Computed values

1. Ta6C5 in C2/m, No. 12: r2SCAN+SOC volume 11.9 Å³/atom
2. SrAs2Se4 in P1, No. 1: PET-OMAD-S (machine-learned potential) volume 28.1 Å³/atom